First-principles data

CoNi2Pd (P4/mmm), -2% biaxial strain in the (001) plane by PBEsol+DMFT -> largest persistent d-electron local moment in the paramagnet 1.286 Bohr magnetons, largest instantaneous d-shell magnetic moment 1.767 Bohr magnetons, QP mass enhancement 2.712
TaMoNiAl9 (#146), at p = 10 GPa by PBEsol -> mean density of states in a window of roughly ±0.4 eV centred on EF 0.440 states/eV per atom
Zr2Pd2InBi (#122) by r2SCAN -> compression modulus 118 GPa
TaTi2S2Se4 (#8), ε_biax = -1.5% in the (001) plane by LDA -> calculated Eg 0.00 eV
Ba3ZnSe4 (#167) by evGW@r²SCAN -> calculated Eg 3.13 eV
Ga2Al4N3P3 (P3m1) by r2SCAN -> lattice parameter a 3.502 Å, c lattice constant 17.11 Å, ρ 3.494 g cm⁻³, average nearest-neighbour interatomic distance 2.047 Å
Rb4CuAu3O8 (Cm), at 1 GPa by PBEsol+DMFT (remark: doubtful: the differences between the cells may be largely numerical noise or rounding) -> calculated Eg 0.93 eV
CsRb3P2Br10 (Pmm2), at 1 GPa by r²SCAN+D3(BJ) (remark: doubtful) -> electron band mass 0.56 m0